DFT results

formula  space group  case  functional  remark  result  experiment
ZrTi$_{3}$Mn$_{2}$  P4/mmm  Fe replacing Mn (FeMn), 1 in 8  r2SCAN+rVV10  -  ΔE$_{sub}$ -0.23 eV  -
WPt$_{12}$  Im$\bar{3}$  neutral vacant Pt site (VPt), 26-atom cell  PBEsol  -  average DOS within approximately ±0.4 eV of the Fermi level 1.066 states/eV per atom  -
CdZn$_{2}$S$_{3}$(10$\bar{1}$0) surface  P31m  11.7 Å film  r²SCAN  -  ionization potential 6.23 eV  -
TiCoRh  P2/c  -  r²SCAN  doubtful: it relaxed to a cell whose proportions differ from the given one's by over 8%  calculated bandgap 0.00 eV  -
Ca$_{2}$BiS  R$\bar{3}$m  O replacing S (OS), 1 in 7  r2SCAN+D3(BJ)-ATM  doubtful: it includes the strain energy of another functional's geometry  ΔE$_{sub}$ -0.98 eV  -
Ti5Ge  Cmmm  (010) surface, 19.1 Å film  r2SCAN+SOC  -  average DOS within approximately ±0.2 eV of the Fermi level 1.326 states/eV per atom  -
Sr$_{2}$Ni$_{5}$PdSn  Cm  -  r²SCAN  -  crystal density 7.313 g cm⁻³; mean NN distance 2.546 angstrom; lattice constant a 9.993 angstrom; lattice parameter b 5.628 angstrom; c-axis lattice parameter 5.868 angstrom; lattice parameter β (conventional cell) 107.3 degrees  -
K$_{4}$V$_{2}$O$_{7}$  C2/m  -  HISS  -  calculated largest energy gap near the Fermi level 6.048 eV; calculated E$_{LUMO}$ − E$_{HOMO}$ 6.048 eV  -
MgAl$_{3}$Sc$_{2}$Cd$_{2}$  Immm  -  LAK  -  average DOS within approximately ±0.4 eV of the Fermi level 0.430 states/eV per atom  -
Y$_{2}$Ni$_{2}$Cu$_{3}$(100) surface  C2/m  13.2 Å film  rev-vdW-DF2  doubtful: it includes the strain energy of another functional's geometry  specific surface energy 1.27 J m⁻²  -
VHf2TaC4  R-3m  Zr substituting for Hf, 1 in 8  MS-PBEl  -  average DOS within approximately ±0.4 eV of the Fermi level 0.322 states/eV per atom  -
YPtP  P$\bar{6}$m2  Hf replacing Y (HfY), 1 in 12  r²SCAN  -  average DOS within approximately ±0.4 eV of the Fermi level 0.344 states/eV per atom  -
MnPtSe$_{2}$S$_{2}$  P2/m  -  rev-vdW-DF2  not the ground state  magnetic moment per atom 0.46 Bohr magnetons per atom  -
Y$_{2}$CN$_{2}$O$_{2}$  P$\bar{3}$m1  Se replacing N (SeN), 1 in 18  r²SCAN  -  lattice constant a 3.728 angstrom; c-axis lattice parameter 8.268 angstrom; mean dopant–nearest-neighbour distance 1.714 angstrom; per-atom volume change ΔV/V$_{0}$ 2.168 %  -
Zr$_{2}$Sn$_{3}$S$_{10}$  P$\bar{3}$m1  neutral vacant Sn site (VSn) (site 1 of 2), 45-atom cell, from the pure elements  HSE06+D3(BJ)  doubtful: it includes the strain energy of another functional's geometry  ΔE$_{f}$ 3.54 eV  -
Fe$_{3}$Ge(110) surface  Fm$\bar{3}$m  4.0 Å film  r²SCAN  -  average DOS within approximately ±0.2 eV of the Fermi level 1.019 states/eV per atom; spin polarization near E$_{F}$ -45.37 %; max. atomic spin moment m$_{s}$ 2.927 μ_B  -
TaMnRuGa(110) surface  F$\bar{4}$3m  4.3 Å film  HSE06  -  average DOS within approximately ±0.2 eV of the Fermi level 0.289 states/eV per atom; spin polarization near E$_{F}$ 34.41 %; max. atomic spin moment m$_{s}$ 3.792 μ_B  -
Ca$_{3}$FeO  Pm$\bar{3}$m  -  PET-OMat-S (machine-learned potential)  -  polycrystalline longitudinal sound velocity 5.232 km/s; aggregate shear-wave velocity V$_{S}$ 3.100 km/s; Debye temperature from elastic constants 358.7 K  -
Ti$_{6}$C$_{2}$N(100) surface  P4$_{2}$/mnm  5.0 Å film  PBEsol  -  vacuum work function 3.11 eV  -
MnFe$_{3}$(0001) surface  P6$_{3}$/mmc  9.7 Å film  HSE06  -  vacuum work function 4.68 eV  -
Ba$_{2}$SrSeO$_{6}$  Fm$\bar{3}$m  P replacing O (PO), 1 in 24  r2SCAN+D4  -  total magnetization of the cell 1 μ_B; max. atomic spin moment m$_{s}$ 0.348 μ_B  -
Zr2TiAl  Fm-3m  (110) surface, 9.5 Å film  LDA  -  magnetic moment per atom 0.23 Bohr magnetons per atom  -
HfTi$_{2}$Te$_{2}$Se$_{4}$  C2/c  -  MACE-MPA-0 (machine-learned potential)  doubtful: it includes the strain energy of another functional's geometry  E$_{mix}$ (ref. HfTi$_{2}$Se$_{6}$ and HfTi$_{2}$Te$_{6}$, both P$\bar{3}$1c) -10.28 meV per atom  -
Fe$_{11}$Co$_{5}$  P4/mmm  -  r2SCAN+rVV10  -  average DOS within approximately ±0.4 eV of the Fermi level 0.369 states/eV per atom; spin polarization near E$_{F}$ -27.47 %; max. atomic spin moment m$_{s}$ 2.917 μ_B  -
Mn$_{3}$Sn  -  (10-10) film, about 9 Å thick  PBEsol  doubtful  vacuum work function 4.44 eV  -
TaAlCoCu$_{3}$  R3m  -  PBEsol  -  average DOS within approximately ±0.4 eV of the Fermi level 0.500 states/eV per atom  -
Sc$_{13}$Ag$_{13}$S$_{2}$O$_{24}$  P$\bar{1}$  far pair  RS-DDH  -  calculated largest energy gap near the Fermi level 3.592 eV; calculated E$_{LUMO}$ − E$_{HOMO}$ 3.592 eV  -
CaAuAs  P31m  -  HSE06  -  calculated E$_{LUMO}$ − E$_{HOMO}$ 0.000 eV  -
Ag$_{3}$P$_{11}$  Cm  Sn replacing P (SnP) (site 5 of 7), 1 in 22  LDA  -  ΔE$_{sub}$ 0.75 eV  -
CuAgAu$_{2}$Ga$_{4}$O$_{8}$  C2/m  -  OFR2  doubtful: it includes the strain energy of another functional's geometry  E$_{mix}$ (ref. AgAu$_{3}$Ga$_{4}$O$_{8}$ and Cu$_{3}$AgGa$_{4}$O$_{8}$, both R$\bar{3}$m) 1.203 meV per atom  -
TeO$_{2}$  Ima2  N replacing O (NO) (site 2 of 3), 1 in 32  r²SCAN  -  calculated largest energy gap near the Fermi level 1.957 eV; calculated E$_{LUMO}$ − E$_{HOMO}$ 0.558 eV  undoped TeO2 (P41212): optical gap 3.5 eV
NbVMo$_{3}$(001) surface  Cmcm  8.8 Å film  PBEsol  -  specific surface energy 2.90 J m⁻²  -